First-principles data

We ran rev-vdW-DF2//r2SCAN+rVV10 on the reaction Cl* + H* → HCl(g) (recombinative desorption) at the two atoms of one dimer (Ga-Cl and P-H) on otherwise clean GaP(001)(2×4) terminated by heterodimers (2.36 nm² cell) (remark: r2SCAN+rVV10 missed its lab check on barriers; no saddle was found) and found that its activation energy is 1.52 eV.
When the gas-phase dissociative ionization e⁻ + Zr(OMe)4(PH3) → Zr(OMe)3(PH3) + OCH3⁺ (rearranged) + 2 e⁻ is calculated with r2SCAN-D4//ωB97X-D3(BJ) (remark: not checked against measurements), the 0 K thermochemical limit for the reaction is 11.93 eV.
When the Si_Ir–O_Ir pair (with O off-center) in Ir (Fm-3m) (108-site supercell, 4.53 Å apart, on lattice sites 3.85 Å apart, sharing no host neighbours, O beside 3 Ir) is calculated with DFT (r2SCAN), the change in relaxation volume upon pair formation is 0.2 Å^3, the largest displacement among the host lattice atoms is 0.11 Å, the q_Bader(Si) is 0.97 e, the d_min(Si-Ir) is 2.65 Å, the off-center displacement of Si is 0.06 Å and the q_Bader(O) is -0.79 e.
We ran DD-RSH-CAM on C on the As site (C(As)) in ordered AlSb0.5As0.5 (P-4m2) (an ordered alloy) (remark: spin-orbit coupling matters here, and is left out; may be too deep; this method missed its lab check) and found that its (0/-1) level relative to the valence band maximum is 0.16 eV and its (0/-1) level's depth below the conduction band minimum is 1.27 eV.
When AlCl3 adsorbed on Al/Co-terminated CoAl(110) precovered with 14.3 Al per nm² (0.91 nm² cell) is calculated with optB88-vdW//rev-vdW-DF2 (remark: the same calculation in rev-vdW-DF2 missed its lab check on clean surfaces), the surface binding energy of the adsorbate, E_b (negative if bound) is -2.36 eV.
We ran r2SCAN-D4/SMD//B3LYP-D4 on the aqueous oxidation of the SiF-Si back bond at a corner site of an H-capped Si10 cluster modelling silicon (111), by H2O2 with HCl (3 further explicit waters, etchant at 1 mol/L, its parts already together, multistep oxidation) (remark: this method missed its lab check; the change with temperature is unreliable) and found that its log10(k_Eyring/s⁻¹) per bond at 80 °C with 1 mol/L pre-associated etchant is -0.7.
When an O atom (bonded to 2 Ga and 1 Zn; 2.80 Å from the defect) at an O vacancy (charge +2; the missing O was bonded to 2 Ga and 1 Zn; nearest metals Ga at 1.6 Å, Ga at 2.4 Å, Zn at 2.8 Å, Ga at 3.4 Å and Ga at 3.6 Å) in amorphous Ga-Zn oxide (Ga:Zn = 5:1) is calculated with HSE06 on r2SCAN geometries (remark: such values missed their lab check; a learned potential made the glass), the NQCC C_Q for ¹⁷O is 6.09 MHz.
We ran r2SCAN+rVV10 on a T-phase (P42/nmc) Hf0.5Zr0.5O2 (101) film with 6 layers of metal ions and vacuum on both sides (indexed on a 3.6 × 3.6 × 5.2 Å cell, Hf and Zr in alternate planes, with 2 H2O taken up on each face, doped with 2 La for Hf and 1 O vacancy per 45 Å² cell, dopants in the outermost cation layer at the face with the higher vacuum level before doping) (remark: not checked against measurements; includes a lasting rearrangement of the host; sensitive to the arrangement of H) and found that its ΔE_vac(doped) − ΔE_vac(undoped), both taken as the originally higher-E_vac face minus the originally lower one is -0.92 eV.
We ran CCSD(T) with measured sublimation enthalpies on the reaction Ni(tmeda)Cl2(g) + 2/3 NH3(g) → Ni(s) + tmeda(g) + 1/3 N2(g) + 2 HCl(g) (tmeda: tetramethylethylenediamine) and found that its ΔH_rxn(298 K) is 1.81 eV.
We ran harmonic transition-state theory on RPBE//rev-vdW-DF2 on the reaction Ru(acac)2(CO)2* + H* → Ru(acac)(CO)2* + Hacac* on Al-terminated RuAl(100) precovered with 11.2 H per nm² (1.61 nm² cell, Hacac: acetylacetone (enol), acac: acetylacetonate) (remark: the barrier may be too low, as DFT didn't follow the whole path; DFT didn't follow the whole path; may be too fast, as any rise to the separated fragments isn't counted) and found that its common logarithm of the rate constant of the forward reaction in s⁻¹ per site, at 200 °C and unit coverages is -9.6, its common logarithm of the rate constant of the forward reaction in s⁻¹ per site, at 300 °C and unit coverages is -5.5 and its common logarithm of the rate constant of the forward reaction in s⁻¹ per site, at 400 °C and unit coverages is -2.7.
When randomly placed Si vacancies in LaSi2 (I41/amd) (6.2 per 100 lattice sites, or 9% of the Si sites) is calculated with DFT (PBEsol) (remark: from only one cell), the mass density is 5.10 g/cm3 and the ΔV/V_0 vs. the defect-free crystal with equal site count (uncertainty ≥ 0.5 percentage points) is -1.9 %.
We ran DFT (r2SCAN) on an O atom (bonded to 3 In and 1 Ga at 1.83 to 2.30 Å) in indium gallium oxide (amorphous, 3 In per 1 Ga) (defect-free, quenched sample 6) (remark: such values missed their lab check; a learned potential made the glass) and found that its NQCC C_Q for ¹⁷O is -2.66 MHz and its electric field gradient asymmetry parameter is 0.67.
When a regular In-O bond near the interface of Al2O3 on In-terminated InP(001) (0.5 Å into the amorphous Al2O3 from interface 1, the upper cation-terminated (001) face of InP against Al2O3, total charge 0, reaction: In-O + H2 → In-H + H-O) is calculated with HISS (remark: one path at one site in one model; the bonds that change differ from those named; may include a change elsewhere in the stack; not checked against measurements), the initial-state energy relative to the isolated neutral site and gas-phase H2 is 0.58 eV and the energy at the top of the minimum-energy path relative to the unreacted neutral site and isolated H2 is 0.93 eV.
When a Cl atom (in Cl4W; bonded to W, and to Ni of the surface; Cl-W 2.35 Å, Cl-surface Ni 2.43 Å) of reacted WCl5 (split into Cl4W (on Ni and Si) and Cl (on Si)) on bare NiSi (010) substrate (Pnma axes, b < a, c) (coverage 0.89 per nm²) is calculated with r2SCAN+rVV10 (remark: the thin slab distorts; the surface is metastable, as it has a lower form; other products may be lower), the Δz above the uppermost heavy atom of the adsorbate-free surface is 2.5 Å.
When In_Hf defect near the interface between amorphous HfO2 and the amorphous InGaZnO4 beneath it (0.4 Å into the amorphous HfO2 from interface 1, at a site bonded to 6 O) is calculated with hybrid DFT (HSE06) (remark: one site in one model; includes a wider rearrangement of the stack; involves a charge at which the stack's own anions bond to each other; not converged with the cell's size; this method missed its lab check), the +1/-1 CTL referenced to the VBM of amorphous InGaZnO4 is 1.57 eV, the E_C − E_t (+1/-1, a-InGaZnO4) is 1.06 eV, the +1/-1 CTL referenced to the VBM of amorphous HfO2 is 1.29 eV and the E_C − E_t (+1/-1, a-HfO2) is 4.26 eV.
We ran RPBE//r2SCAN+rVV10 on the reaction HBr(g) → Br(surface) + 1/2 H2(g) on initially bare Si0.5Ge0.5(100), with buckled dimers (p(2×2)), after adsorbing 9.8 Br per nm² (1.23 nm² cell) (remark: r2SCAN+rVV10 missed its lab check on metals; a rebuilt layer, which a real surface needn't reach; one random arrangement of the alloy) and found that its mean differential reaction energy over the range from zero to this coverage is -0.80 eV.